Computed values

Calculations on orthorhombic Pt2Sb (space group Aea2, #41) with DFT-r2SCAN yield a plasma frequency of 3.10 eV, a vF,rms of 3.73 ×10⁵ m/s, an interconnect figure of merit ρλ of 20.9 ×10⁻¹⁶ Ω m², a minimum plasma frequency of 2.70 eV, a largest intraband plasma frequency of 3.76 eV and an electrical resistivity times electron mean free path (ρ·λ) for transport along the best axis of 16.5 ×10⁻¹⁶ Ω m². Calculations on orthorhombic Y2RhSe (space group Cmcm, #63) with DFT-r2SCAN yield a plasma frequency of 3.61 eV, a vF,rms of 4.31 ×10⁵ m/s, an interconnect figure of merit ρλ of 17.8 ×10⁻¹⁶ Ω m², a minimum plasma frequency of 1.70 eV, a largest intraband plasma frequency of 4.35 eV and an electrical resistivity times electron mean free path (ρ·λ) for transport along the best axis of 12.7 ×10⁻¹⁶ Ω m².